Computed values

rhombohedral ordered Ta1.5Nb1.5Zn [R32] (SL with (m, n) = (1, 1)) was studied in PBEsol+DMFT, where its largest lasting moment of a d shell in the paramagnet equals 0.191 μB, its largest instantaneous moment of a d shell equals 1.750 μB and its mass enhancement of the quasiparticles equals 1.085. Within SCAN+rVV10, 3R-TaS2 is found to have a density of states within about 0.4 eV of the Fermi level of 0.609 states/eV per atom. cubic GaCoMnMo [F-43m] was studied in DFT (r2SCAN) (remark: doubtful), where its energy of formation equals 0.0 eV per atom. hexagonal InTlSb4 [P6/mmm] (SL with (m, n) = (2, 2)) was studied in DFT (r2SCAN), where its density equals 7.830 g/cm³.